Calculated properties

| Formula | Case | Theory | Remark | Decadic logarithm of the Eyring–Polanyi rate per bond in s⁻¹ at 80 °C with the pre-formed etchant complex at 1 mol dm⁻³ |
|---|---|---|---|---|
| breaking of the Sc-N bond in a cluster model of ScN, Sc(OH)F(H2O)-NHSc(OH)2(H2O), by HF with H3O⁺ participation in the aqueous phase | extra explicit H2O: 3, etchant: 1 mol/L, preassociated, pathway: metal binds incoming ligand first | LC-ωPBE-D3(BJ)/SMD//B3LYP-D4 | this method missed its lab check; the change with temperature is unreliable; the metal has fewer neighbors than in many solids, so may react far more easily than its film; the metal may hold too few waters; ωB97M-V's barriers on metals are below measured ones; forms with a further bridge, which can be much lower, were left out | 4.8 |